DFT results

WC predicts that MoP in F-43m has a magnetization M of 0.4 μ_B/atom. MACE-MPA-0 (machine-learned potential) gives SnSi5C2 in Cm, no. 8 ((001) biaxial strain, ε = +1.5%) a volume per atom of 17 Å^3/atom. DFT-PBEsol predicts that SnPb2Si3Ge6 in P31m, no. 157 has a theoretical bandgap energy of 0.0 eV. r2SCAN+D3(BJ) predicts that AlAs in Cmcm (remark: doubtful: it includes the strain energy of another functional's geometry) has a total energy per atom referenced to the zinc-blende (B3) structure of 332.1 meV/atom. DFT (r2SCAN) gives MgTe3 in P-421m, no. 113 an electron band mass of 0.30 m_0. DFT-PBE gives Sr2HfTiO6 in P4/mmm (+1.5% uniaxial strain along [110]) a volume per atom of 13 Å^3/atom. DFT (LDA) predicts that NiSi2 in Fm-3m, no. 225 (remark: without LO-TO splitting) has a highest optical phonon frequency at Γ of 334 cm^-1. DFT-PBE predicts that a 2D slab of SnO has a lattice parameter a of 3.843 Å, a mean nearest-neighbour (NN) spacing of 2.254 Å and a thickness between the outermost atoms of 2.358 Å. mBJ gives Sc3In3AlN7 in Cm an electron band mass of 0.63 m_0. DFT-PBE gives B2SbP in P-4m2, no. 115 a Debye temperature ΘD from the average sound velocity of 639.0 K. RPBE gives NaLiTi4O8 in F-43m, no. 216 an average DOS within approximately ±0.4 eV of the Fermi level of 0.346 states/eV per atom, a spin polarization around the Fermi energy of 15.15 % and a maximum spin magnetic moment on a single atom of 0.185 μB. r2SCAN+D3(BJ) predicts that Mg2CdSn5O8 in Pm, no. 6 (at p = 6 GPa) has a lattice parameter a of 7.953 Å, a lattice parameter b of 3.471 Å, a c lattice constant of 9.051 Å, a density of 6.070 g/cm3, a mean nearest-neighbour (NN) spacing of 2.068 Å and a shortest bond length from Cd to its first coordination sphere of 2.226 Å.